Simulation summary

orthorhombic Ca<sub>2</sub>CdSbBi (Cmc2<sub>1</sub>, no. 36), keeping the Ca<sub>2</sub>MgSbBi lattice by r²SCAN => average distance from each atom to its closest neighbor 3.029 Å, average distance from the Cd site to its 4 nearest neighbors 2.930 Å
monoclinic Sn<sub>7</sub>C (Pm, no. 6), [001]–[010] shear strain: +3.6% by r²SCAN => average distance from each atom to its closest neighbor 2.523 Å, shortest C–neighbor distance in the first coordination shell 2.223 Å, longest C–X distance (X = first-shell neighbor) 2.460 Å
tetragonal Ga<sub>3</sub>NAs<sub>2</sub> (I-4m2, no. 119), ε<sub>biax</sub> = +1.5% in the (001) plane, all other strains zero by r²SCAN => average distance from each atom to its closest neighbor 2.272 Å, shortest Ga–neighbor distance in the first coordination shell 2.131 Å
NbNi2 (Cmcm), +1.6% biaxial strain in the (001) plane, other dimensions held by r²SCAN => average distance from each atom to its closest neighbor 2.555 Å, shortest Ni–neighbor distance in the first coordination shell 2.555 Å, longest Ni–X distance (X = first-shell neighbor) 2.969 Å
monoclinic Cu<sub>5</sub>Sn (C2/m, no. 12), keeping the Pt<sub>5</sub>Sn lattice by r²SCAN => average distance from each atom to its closest neighbor 2.712 Å, average distance from the Cu site to its 12 nearest neighbors 2.825 Å
orthorhombic Pb<sub>3</sub>CdSTe<sub>3</sub> (Amm2, no. 38), keeping the Pb<sub>3</sub>ZnSTe<sub>3</sub> lattice by r²SCAN => average distance from each atom to its closest neighbor 2.822 Å, average distance from the Cd site to its 4 nearest neighbors 2.848 Å
CaYIr2Ga (Imm2), +4.5% shear strain between [001] and [100] by r²SCAN => average distance from each atom to its closest neighbor 2.703 Å, shortest Ir–neighbor distance in the first coordination shell 2.547 Å, longest Ir–X distance (X = first-shell neighbor) 3.104 Å
hexagonal ZrNiSn (P6<sub>3</sub>mc, no. 186), keeping the ZrPdSn lattice by r²SCAN => average distance from each atom to its closest neighbor 2.687 Å, average distance from the Ni site to its 7 nearest neighbors 2.728 Å